We ran DFT-r2SCAN on vacancy-mediated migration of Os in trimolybdenum silicide in Pm-3n (on the Mo sublattice, in a pair with one Mo vacancy) and found that its Bader charge of Os (in the lowest state) is -0.82 e, its magnetic moment of Os (in the lowest state) is 0 μB, its relaxation volume (in the lowest state) is -7.9 Å³, its shortest Os-Mo distance (in the lowest state) is 2.53 Å and its shortest Os-Si distance (in the lowest state) is 2.57 Å.